Crystal & Case & Method & Remark & Activation energy for diffusion [eV] \\
\hline
additional F atom in a-W36Si14N50 & mean across simulation boxes, uncorrected for zero-point motion & r²SCAN & not checked against measurements; the glass itself settled at a site, which makes this unsure; a most stable site has a host atom moved to another place, and a lower one may have been missed; a cell of the glass isn't fully settled; the settled glass's own saddles weren't calculated, which makes the barrier unsure; an unconverged hop may be higher; for H in metallic glasses such barriers are mostly above the measured ones; a learned potential made the glass & 3.72 \\
additional Br atom in a-TiSi & in one cell, at the highest saddle of the easiest endless path, with nearby atoms Ti 2.43, Si 2.53, Ti 2.64, Si 2.68, Ti 2.79, Ti 2.80, Ti 2.82 Å away, without zero-point energy & RPBE on rescaled r2SCAN geometries & not checked against measurements; a site's energy may be too low, if the glass itself settled; a most stable site has a host atom moved to another place, and a lower one may have been missed; for H in metallic glasses such barriers are mostly above the measured ones; a learned potential made the glass & 2.76 \\
additional O atom in a-VN & begun with parallel moments, mean over cells, without zero-point energy & RPBE on rescaled PBEsol geometries & not checked against measurements; a most stable site has a host atom moved to another place, and a lower one may have been missed; the magnetic state may change with the impurity at a site; the glass itself settled at a site, which makes this unsure; leaves out a cell with no converged saddle; for H in metallic glasses such barriers are mostly above the measured ones; a learned potential made the glass & 2.59 \\
an extra Cl atom in amorphous Ta4N & in one cell, at the highest saddle of the easiest endless path, with nearby atoms Ta 2.47, Ta 2.47, Ta 2.49, Ta 2.51, Ta 2.62, Ta 2.98 Å away, without zero-point energy & RPBE on rescaled r2SCAN geometries & not checked against measurements; a most stable site has a host atom moved to another place, and a lower one may have been missed; for H in metallic glasses such barriers are mostly above the measured ones; a learned potential made the glass & 2.26 \\
an extra B atom in amorphous WSi2 & in one cell, at the highest saddle of the easiest endless path, with nearby atoms Si 1.96, W 2.08, W 2.13, W 2.18 Å away, without zero-point energy & RPBE on rescaled r2SCAN geometries & not checked against measurements; the glass itself settled at a site, which makes this unsure; a site's energy may be too low, if the glass itself settled; a most stable site has a host atom moved to another place, and a lower one may have been missed; for H in metallic glasses such barriers are mostly above the measured ones; a learned potential made the glass & 2.19 \\
additional N atom in a-W4N & mean across simulation boxes, uncorrected for zero-point motion & RPBE on rescaled r2SCAN geometries & not checked against measurements; the glass itself settled at a site, which makes this unsure; the glass itself settled at a saddle, which makes this unsure; exchange with the host's own atoms wasn't searched, and may be easier; for H in metallic glasses such barriers are mostly above the measured ones; a learned potential made the glass & 1.98 \\
additional C atom in a-WN & single periodic cell, highest barrier point of the easiest cell-spanning diffusion path, surrounded by N at 1.37 Å and three W at 2.01, 2.02, 2.32 Å, static energies without ZPE & RPBE on rescaled r2SCAN geometries & not checked against measurements; a most stable site has a host atom moved to another place, and a lower one may have been missed; a lower path may have been missed; for H in metallic glasses such barriers are mostly above the measured ones; a learned potential made the glass & 3.20 \\